DFT results

r2SCAN+rVV10 with HSE06 band edges run on I-42d ZnSiAs2(110) deposited on P-4m2 AlInP2(112) [zincblende (110)], lattice match 3 (remark: not checked against measurements) finished: valence band offset Ev(ZnSiAs2) − Ev(AlInP2) = 0.56 eV, conduction band offset Ec(ZnSiAs2) − Ec(AlInP2) = 0.07 eV
r2SCAN+rVV10 with HSE06 band edges run on Fddd RuAl2(001) deposited on P6_3/mmc InSe(0001) finished: valence band offset Ev(RuAl2) − Ev(InSe) = 1.19 eV, conduction band offset Ec(RuAl2) − Ec(InSe) = 0.66 eV
r2SCAN+rVV10 with HSE06 band edges run on Cmcm SnSe(010) on P63/mmc Sc2O2S(0001) finished: valence band offset Ev(SnSe) − Ev(Sc2O2S) = 1.40 eV, conduction band offset Ec(SnSe) − Ec(Sc2O2S) = -1.35 eV
r2SCAN+rVV10 with HSE06 band edges run on F-43m NbRuSb(110) deposited on Fd-3m MgSc2S4(110) finished: valence band offset Ev(NbRuSb) − Ev(MgSc2S4) = 2.20 eV, conduction band offset Ec(NbRuSb) − Ec(MgSc2S4) = 0.58 eV